{"compound": "α-aluminium oxide", "space_group": "R-3c", "system": "(Si_Al–O_i) defect complex, charge-state-specific ground-state geometry", "method": "DD-r²SCAN", "remark": "not checked against measurements", "(−/3−) thermodynamic transition level above the valence band edge [eV]": 8.71, "shift per unit pressure of the (-1/-3) defect level measured from the valence band edge, E_T − E_V [meV/GPa]": 42, "rate of change with pressure of E_C − E_T for the (-1/-3) level [meV/GPa]": 8}
{"compound": "tetragonal HfO2 (P42/nmc) whose cation sites are 12.5% Y and 6.25% Si and whose O sites are 3.12% vacant for charge compensation", "system": "stress-free, Hf26Y4Si2O62 SQS supercell, one configuration", "method": "r²SCAN+rVV10", "remark": "not checked against measurements; the tetragonal cell is distorted, and is tetragonal only on average; the cell is held, and may deform if free", "ε_∞ (mean)": 4.51}
{"compound": "Be-doped wurtzite ZnO with Be on 8.33% of cation sites", "system": "single-domain (0001) epitaxial film, -1% biaxial strain, alloy modeled by one Zn44Be4O48 SQS", "method": "LDA", "remark": "not checked against measurements", "elastic stiffness C11 [GPa]": 233, "elastic stiffness C12 [GPa]": 143, "elastic stiffness C13 [GPa]": 128, "elastic stiffness C33 [GPa]": 270, "elastic stiffness C44 [GPa]": 40}
{"compound": "MIM structure with a monoclinic HfO2(010) dielectric, TiN(001) electrodes and 3.7 × 10¹⁴ cm⁻² of excess O", "system": "O atom (bonded to 1 Al at 1.87 Å, 2 Hf at 2.08 to 2.56 Å and 1 Ti at 2.08 Å; bonded to the added Al; 2.0 Å into the monoclinic HfO2(010) from the electrode's outer plane) at Al on N's site (2.4 Å into the monoclinic HfO2(010) from the electrode's outer plane) in a stack", "method": "LAK ΔSCF on r²SCAN geometries", "remark": "atoms' shifts narrowly missed their lab check; one small model of the interface; includes a wider rearrangement of the stack; atoms move off their sites; the shift's zero is unsure by a few tenths of an eV", "O 1s core-level binding-energy shift ΔE_B from the mean peak position 3 to 5.5 Å from the metal in monoclinic HfO2(010) with the defect absent [eV]": 0.32}
{"compound": "P2 on Si-terminated tetragonal WSi2(112)", "method": "rev-vdW-DF2", "remark": "the surface itself rearranges", "net QTAIM charge on the adsorbate [e]": -1.30, "work function shift on adsorption at 1 adsorbate per 1.24 nm² [eV]": -0.01, "highest harmonic vibrational frequency of the adsorbate [1/cm]": 387}
{"compound": "the gas-phase dissociative electron attachment e⁻ + AsH(tBu) → AsH + tBu⁻", "method": "B2GP-PLYP-D3(BJ)//ωB97X-D3(BJ)", "remark": "not checked against measurements", "thermodynamic energy threshold E_thr at 0 K [eV]": 2.35}
{"compound": "amorphous HfO2 with 6.7 OH per nm²", "system": "(cyclopentadienyl)tris(dimethylamido)hafnium adsorbed on a full inhibitor layer of acetylacetone (enol) (bound by Hacac + OH* → C5H7O2* + H2O; 3.3 per nm²), 1.19 nm² cell, gas at 10 Pa", "method": "transition-state theory on HSE06-D3(BJ)//r²SCAN+rVV10", "remark": "not checked against measurements; one patch of a glass that a learned potential made; with estimated vibrations", "log10 θ_eq of the intact molecule at 250 °C, neglecting reactions": -8.6}
{"compound": "C", "space_group": "Fd-3m", "system": "Br migration by the interstitial mechanism, path: the lowest for long-range travel, charge +1", "method": "r²SCAN", "migration barrier E_m [eV]": 5.96}
{"compound": "polar orthorhombic HfO2 (space group 29) with cation-site Y at 6.25% and compensating O vacancies on 1.56% of the O sublattice", "system": "(001) film, -2% biaxial strain, one Hf30Y2O63 SQS", "method": "r²SCAN+rVV10", "mean Z* of Y [e]": 3.99, "mean Z* of Hf [e]": 5.17, "mean Z* of O [e]": -2.59}
{"compound": "gas-phase dissociative ionization e⁻ + SiH3(SMe) → SiH3 + SMe⁺ + 2 e⁻", "method": "ωB97M-V//ωB97X-D3(BJ)", "remark": "not checked against measurements", "thermodynamic energy threshold E_thr at 0 K [eV]": 12.80}
{"compound": "iridium thermal ALD on the Ir(111) surface by alternating IrH(CO)4 and H2O2 pulses", "system": "doses: 10 Pa for 2 s then 100 Pa for 10 s, with 5 s purges", "method": "a mean-field microkinetic model on r²SCAN+rVV10//rev-vdW-DF2 (worse than guessing on published processes)", "remark": "this model missed its lab check; the model has no sink for the precursor's carbon, so any that stays limits growth; no sign that the precursor is stable", "upper temperature limit of the ALD window (scanned from 50 to 400 °C) [°C]": 100}
{"compound": "Lu-doped wurtzite Al0.67Sc0.33N with Lu on 16.7% of cation sites", "system": "stress-free, Al24Sc16Lu8N48 SQS supercell, one configuration", "method": "r²SCAN", "basal-plane static dielectric constant at fixed strain": 10.15, "static relative permittivity ε_r along c at constant strain": 15.21}